formula	space group	system	method	remark	surface energy [J/m²]
(110)-oriented As2 S1 Sc6 surface	C2/m	7.0 Å thick layer	r2SCAN	-	1.48
TaWMo2	Immm	(010) surface, 4.5 Å film	HSE06	doubtful: it includes the strain energy of another functional's geometry	3.24
ScAgSe2	P212121	(100) surface, 6.0 Å film	r2SCAN	-	0.63
(10-10)-oriented Br2 Cl1 Cs3 surface	P-3m1	17.4 Å thick layer	PBEsol	-	0.23
K2Po (potassium polonide)	Fm-3m	(111) face, 9.6 Å thick layer	r²SCAN+D4	doubtful: it includes the strain energy of another functional's geometry	0.16
(001)-oriented oP10-chromium tetraboride surface	-	8.5 Å thick layer	r2SCAN	-	3.22
(11-20)-oriented Lu1 P1 Pt1 surface	P-6m2	10.1 Å thick layer	r²SCAN+SOC	-	1.57
Cd3Zn3S4Se2	C2	(100) surface, 12.1 Å film	PBEsol	-	0.39
RuRhCoAl	P3m1	(11-20) surface, 8.2 Å film	HSE06	doubtful: it includes the strain energy of another functional's geometry	2.06
(10-11)-oriented mu-Nb7Fe6 surface	-	12.6 Å thick layer	r2SCAN	-	2.66
BeP2 (beryllium diphosphide)	P21/c	(100) face, 7.9 Å thick layer	PET-OMAD-S+D3(BJ) (machine-learned potential)	-	1.18
(100)-oriented Bi4 Sb1 Y5 surface	Immm	4.4 Å thick layer	r2SCAN	-	0.87